Computed values

Formula  Case  Method  Remark  Result
*CCHCHCCHCHC → *CCHCHCCHCC + *H over Rh(211)  -  harmonic transition-state theory on optB88-vdW//rev-vdW-DF2  the same calculation in rev-vdW-DF2 missed its lab check on barriers  log10 k_fwd (s⁻¹) at 200 °C 0.8; log10 k_fwd (s⁻¹) at 300 °C 3.0; log10 k_fwd (s⁻¹) at 400 °C 4.6; log10 of the reverse rate constant in s⁻¹ at 300 °C, per site at unit coverages 8.0
bond scission in (CH3)3CNH2* to give CH3C(CH3)CH3* and NH2* on a β-Mo2N(001) slab terminated by Mo and N atoms  -  harmonic transition-state theory on optB88-vdW//rev-vdW-DF2  the same calculation in rev-vdW-DF2 missed its lab check on barriers  log10 k_fwd (s⁻¹) at 200 °C 1.0; log10 k_fwd (s⁻¹) at 300 °C 3.1; log10 k_fwd (s⁻¹) at 400 °C 4.6; log10 of the reverse rate constant in s⁻¹ at 300 °C, per site at unit coverages -0.3; reactive sticking coefficient at 300 °C (log10) -0.3
surface reaction CH3C(CH2)N(ads) → CH3CCH2(ads) + N(ads) on ε-TaN(10-11) with N termination  -  harmonic transition-state theory on rev-vdW-DF2  this method missed its lab check on barriers  log10 k_fwd (s⁻¹) at 200 °C -3.2; log10 k_fwd (s⁻¹) at 300 °C -0.3; log10 k_fwd (s⁻¹) at 400 °C 1.8; log10 of the reverse rate constant in s⁻¹ at 300 °C, per site at unit coverages -2.3
dissociation of adsorbed AlCl2 into AlCl* and Cl* on Al-terminated Al3Ti(110)  -  harmonic transition-state theory on rev-vdW-DF2  this method missed its lab check on barriers  log10 k_fwd (s⁻¹) at 200 °C 8.8; log10 k_fwd (s⁻¹) at 300 °C 9.5; log10 k_fwd (s⁻¹) at 400 °C 10.0; log10 of the reverse rate constant in s⁻¹ at 300 °C, per site at unit coverages 12.2
decomposition of surface-bound CHOH to CH* and OH* on Ru/Si-terminated CsCl-type RuSi (110)  -  harmonic transition-state theory on RPBE//rev-vdW-DF2  -  log10 k_fwd (s⁻¹) at 200 °C 2.9; log10 k_fwd (s⁻¹) at 300 °C 4.5; log10 k_fwd (s⁻¹) at 400 °C 5.7; log10 of the reverse rate constant in s⁻¹ at 300 °C, per site at unit coverages 1.0
*CH3CH2CH3 → *CH3CH2CH2 + *H over Mo(321)  -  harmonic transition-state theory on r2SCAN+rVV10//rev-vdW-DF2  the same calculation in rev-vdW-DF2 missed its lab check on barriers  log10 k_fwd (s⁻¹) at 200 °C 8.7; log10 k_fwd (s⁻¹) at 300 °C 9.4; log10 k_fwd (s⁻¹) at 400 °C 9.9; log10 of the reverse rate constant in s⁻¹ at 300 °C, per site at unit coverages -0.2; reactive sticking coefficient at 300 °C (log10) -0.8
SiF2N(CH3)2* → N(CH3)2* + SiF2* on Si-terminated IrSi(011) (b < a < c)  -  harmonic transition-state theory on RPBE//rev-vdW-DF2  -  log10 k_fwd (s⁻¹) at 200 °C 8.5; log10 k_fwd (s⁻¹) at 300 °C 9.4; log10 k_fwd (s⁻¹) at 400 °C 10.0; log10 of the reverse rate constant in s⁻¹ at 300 °C, per site at unit coverages 8.4
the reaction Ru(Me-amd)* + O* → Ru* + CH3NC(CH3)(O)NCH3* on Ru(10-15)  Me-amd: N,N'-dimethylacetamidinate  harmonic transition-state theory on rev-vdW-DF2  this method missed its lab check on barriers; the saddle has no imaginary mode on a rigid slab; the saddle is only one stage's, and another may be higher; the barrier may be too low, as DFT didn't follow the whole path; DFT didn't follow the whole path  common logarithm of the rate constant of the forward reaction in s⁻¹ per site, at 200 °C and unit coverages -14.6; common logarithm of the rate constant of the forward reaction in s⁻¹ per site, at 300 °C and unit coverages -10.1; common logarithm of the rate constant of the forward reaction in s⁻¹ per site, at 400 °C and unit coverages -6.8; log10 of the reverse rate constant in s⁻¹ at 300 °C, per site at unit coverages 2.6
Mo(CO)3* → Mo(CO)2* + CO* on the Si-terminated (10-11) surface of hexagonal MoSi2  -  harmonic transition-state theory on RPBE//rev-vdW-DF2  no saddle, and the path may rise further  log10 k_fwd (s⁻¹) at 200 °C 4.9; log10 k_fwd (s⁻¹) at 300 °C 6.4; log10 k_fwd (s⁻¹) at 400 °C 7.4
*SiClI2 → *SiClI + *I on C54-TiSi2(111) (Si-terminated)  -  harmonic transition-state theory on RPBE//rev-vdW-DF2  -  log10 k_fwd (s⁻¹) at 200 °C 11.9; log10 k_fwd (s⁻¹) at 300 °C 12.0; log10 k_fwd (s⁻¹) at 400 °C 12.1; log10 of the reverse rate constant in s⁻¹ at 300 °C, per site at unit coverages 10.0
reaction Co(tmeda)* → Co* + tmeda* on Co/Si-terminated CoSi(100)  tmeda: tetramethylethylenediamine  harmonic transition-state theory on RPBE//rev-vdW-DF2  DFT didn't follow the whole path  log10 k_fwd (s⁻¹) at 200 °C -1.4; log10 k_fwd (s⁻¹) at 300 °C 1.0; log10 k_fwd (s⁻¹) at 400 °C 2.7; log10 of the reverse rate constant in s⁻¹ at 300 °C, per site at unit coverages 5.7
splitting of adsorbed Al(N(CH3)2)2Cl into surface-bound Al(N(CH3)2)2 and one chlorine adatom on the aluminum-terminated (110) face of Al3Ta  -  harmonic transition-state theory on rev-vdW-DF2  this method missed its lab check on barriers  log10 k_fwd (s⁻¹) at 200 °C 6.9; log10 k_fwd (s⁻¹) at 300 °C 8.0; log10 k_fwd (s⁻¹) at 400 °C 8.8; log10 of the reverse rate constant in s⁻¹ at 300 °C, per site at unit coverages 12.4; reactive sticking coefficient at 300 °C (log10) 0.0
the reaction CH3C(CH2)NH2* → CH3C(CH2)NH* + H* on Ni/Si-terminated NiSi(111)  -  harmonic transition-state theory on RPBE//rev-vdW-DF2  -  log10 k_fwd (s⁻¹) at 200 °C 1.6; log10 k_fwd (s⁻¹) at 300 °C 3.7; log10 k_fwd (s⁻¹) at 400 °C 5.1; log10 of the reverse rate constant in s⁻¹ at 300 °C, per site at unit coverages -1.0; reactive sticking coefficient at 300 °C (log10) -5.9
reaction Co(Cp)* → Co(cyclo[CCHCHCHCH])* + H* on Co(0001)  -  harmonic transition-state theory on rev-vdW-DF2  this method missed its lab check on barriers  log10 k_fwd (s⁻¹) at 200 °C 3.6; log10 k_fwd (s⁻¹) at 300 °C 5.3; log10 k_fwd (s⁻¹) at 400 °C 6.4; log10 of the reverse rate constant in s⁻¹ at 300 °C, per site at unit coverages 5.6
surface reaction Hf(HBr)(NH)Br2_ads → Hf(NH)Br2_ads + HBr_ads at the Hf/N-terminated (100) surface of HfN  -  harmonic transition-state theory on rev-vdW-DF2  this method missed its lab check on barriers; freeing the products takes more than this barrier; a reactant or product has no intact minimum; further bonds break past the saddle  log10 k_fwd (s⁻¹) at 200 °C 11.1; log10 k_fwd (s⁻¹) at 300 °C 11.3; log10 k_fwd (s⁻¹) at 400 °C 11.5
dissociation of adsorbed SiH2OCH3 into SiHOCH3* and H* on Si-terminated TaSi2(10-12)  -  harmonic transition-state theory on r2SCAN+rVV10//rev-vdW-DF2  the same calculation in rev-vdW-DF2 missed its lab check on barriers; the surface itself rearranges  log10 k_fwd (s⁻¹) at 200 °C 9.5; log10 k_fwd (s⁻¹) at 300 °C 10.2; log10 k_fwd (s⁻¹) at 400 °C 10.7; log10 of the reverse rate constant in s⁻¹ at 300 °C, per site at unit coverages 7.8